First-principles data

r2SCAN run on a-Ti0.50Ge0.50/Ge interface model 1 with P_Ge in plane 2 (site 2, 4 Ge in the first shell) finished: volume change on adding the dopant = -3.39 Å3, remaining energy difference once the dopant is removed = 0.00041 eV, absolute residual volume change after dopant removal = 0.26 Å3